Computed values

Au3RhCl6 (C2/m) by HSE06 -> calculated band gap 2.4 eV
Rb2CuAuBr6 (C2/m) by DD-r2SCANH with spin-orbit coupling -> calculated band gap 1.3 eV
cubic KAgNiF6 (F-43m) by HSE06 -> calculated band gap 2.6 eV
cubic CsNbN2 (Fd-3m) by HSE06 -> calculated band gap 2.6 eV
Na3Ca3AlP4 (P63mc) by r²SCAN -> calculated band gap 1.6 eV
monoclinic Lu2HgF8 (Cm) by HSE06 -> calculated band gap 5.3 eV
trigonal BaMg2FeH8 (P-3m1) by HSE06 -> calculated band gap 3.5 eV
Ga2SeS (P63mc) by HSE06 -> calculated band gap 2.1 eV
tetragonal NaAlSe2 (I4/mcm) by r2SCANh -> calculated band gap 3.5 eV
rhombohedral bismuth triiodide by DD-r2SCANH with spin-orbit coupling -> calculated band gap 2.2 eV [lab value: optical gap 1.81 eV (298 K, absorption edge, 200 um thick, optical transmission)]
hexagonal titanium carbide (P63/mmc) by r²SCAN -> calculated band gap 0.0 eV
RbAuS (Cmcm) by HSE06 -> calculated band gap 2.9 eV
cubic PI4Br (P-43m) by HSE06 -> calculated band gap 1.9 eV
rhombohedral thallium(I) sulfide (R-3m) by r2SCAN+rVV10 -> calculated band gap 0.0 eV [lab value: Tl2S (R-3): band gap 1.2 eV]
hexagonal Ti3Ru3AlGe2 (P-62m) by r²SCAN -> calculated band gap 0.0 eV
rhombohedral Y6PoO12 (R-3) by r²SCAN -> calculated band gap 1.8 eV